Q: What does r2SCAN give for monoclinic K2NaInAs2 (C2/c)?
A: The a-axis length is 9.586 Å, the lattice parameter b is 15.31 Å and the unit-cell edge length c is 6.771 Å.

Task: estimate the LDA result for a neutral vacancy on the Te sublattice (site 4 of 4) in triclinic AuGaTe2 (P1) (periodic cell with 32 atoms).
Answer: calculated maximum bandgap in the neighbourhood of the Fermi energy 0.253 eV and calculated E_LUMO − E_HOMO 0.253 eV

Q: What does r2SCAN give for a neutral vacancy on the Zr sublattice (site 1 of 3) in rhombohedral Hf2Zr5C7 (R-3m) (periodic cell with 42 atoms)?
A: The mean outward relaxation of the nearest neighbours around the defect is 0.141 Å and the maximum atomic displacement in the host lattice is 0.143 Å.

Task: estimate the PET-OMat-S (machine-learned potential) result for a Co substitutional on Ni in tetragonal Pd3Ni (I4/mmm) (substitution level 1/8).
Answer: energy of substitution 0.00 eV

Q: What does r2SCAN give for tetragonal Ge2C (110) (I4_1/amd) (11.0-Å-thick slab)?
A: The E_surf is 1.32 J m-2.

Q: What does v2-sregTM give for Ca substituting for Ba in BaAgO2 (P4/mmm) (25% Ca)?
A: The density of states within about 0.4 eV of the Fermi energy is 0.178 states/eV per atom.

Q: What does LDA give for neutral antisite Zn on the Sn sublattice (site 2 of 4) in a sheet of MgSn4ZnO6 (periodic cell with 36 atoms) (remark: doubtful)?
A: The ionization potential is 4.97 eV.

Task: estimate the LDA result for orthorhombic Rb2TeSe2 (110) (Cmc2_1) (6.3-Å-thick slab) (remark: doubtful: it includes the strain energy of another functional's geometry).
Answer: E_surf 0.32 J m-2

Q: What does PBEsol give for Sn substituting for Ge in ScNi9Ge2 (P4/mmm) (1 in 8)?
A: The energy of substitution is 0.60 eV.

Task: estimate the r2SCAN result for tetragonal LaAg2Sn2 (100) (I4/mmm) (9.0-Å-thick slab).
Answer: E_vac − EF 3.83 eV

Q: What does r2SCAN give for tetragonal Ca6ZnAl (100) (I4/mmm) (7.9-Å-thick slab)?
A: The E_vac − EF is 2.98 eV.

Task: estimate the rVV10 result for an ultrathin sheet of rhombohedral NpO2F2 (R-3m) (1L) (remark: doubtful: the gap is so narrow that the bands may be inverted).
Answer: me* 6.30 m0

Q: What does PBEsol give for rhombohedral TaRu3 (0001) (R-3m) (15.4-Å-thick slab)?
A: The E_vac − EF is 4.71 eV.

Q: What does DD-RSH-CAM give for orthorhombic Ga5AlP5Sb (Pmm2)?
A: The calculated maximum bandgap in the neighbourhood of the Fermi energy is 1.428 eV and the calculated E_LUMO − E_HOMO is 1.428 eV.

Q: What does r2SCAN give for a (10-11) film of Fe3SnGe (about 8 Å thick (on the ordered crystal's own axes))?
A: The calculated band gap Eg is 0.00 eV.

Task: estimate the PBEsol result for orthorhombic VRh2 (Fmmm) (remark: doubtful: it relaxed to a cell whose proportions differ from the given one's by over 8%).
Answer: average volume per atom 13.3 Å³/atom

Q: What does r2SCAN give for tetragonal SrMg2InSn (100) (I4mm) (11.7-Å-thick slab)?
A: The E_surf is 0.83 J m-2.

Task: estimate the r2SCAN result for tetragonal Ti4CuBi2 (100) (I4/mcm) (10.5-Å-thick slab).
Answer: E_vac − EF 4.20 eV

Q: What does MACE-MPA-0 (machine-learned potential) give for tetragonal Ta2MoSi2 (P4/mbm)?
A: The C44 is 160.0 GPa, the isotropic Poisson ratio (VRH) is 0.288, the longitudinal sound velocity vl (polycrystalline) is 5.890 km/s, the polycrystalline transverse sound velocity is 3.216 km/s and the θD from elastic constants is 435.2 K.

Q: What does HSE06 give for a neutral vacancy on the Ga sublattice in cubic La6Ga2NO (Fm-3m) (supercell size: 30 atoms, reference: pure elements) (remark: doubtful: it includes the strain energy of another functional's geometry)?
A: The defect formation energy is 3.63 eV.

Q: What does r²SCAN+D3(BJ) give for an Al substitutional on Ga in cubic Ti3Ga (Pm-3n) (substitution level 1/8)?
A: The density of states within about 0.4 eV of the Fermi energy is 1.233 states/eV per atom.

Q: What does MS-PBEl give for tetragonal CaLa2CSn (P4/mmm)?
A: The density of states within about 0.4 eV of the Fermi energy is 0.302 states/eV per atom.

Q: What does r²SCAN+D3(BJ) give for a neutral F interstitial in monoclinic AsS (C2/m) (in the arsenic-rich limit, using a cell of 36 atoms) (remark: doubtful: it relaxed to a cell whose proportions differ from the given one's by over 8%)?
A: The defect formation energy is -2.57 eV.

Q: What does r2SCAN give for a neutral vacancy on the S sublattice (site 1 of 2) in rhombohedral HgZn4S2Te3 (R3m) (periodic cell with 40 atoms)?
A: The total magnetic moment per cell is 0.000 μB and the highest spin moment of any atom is 0.000 μB.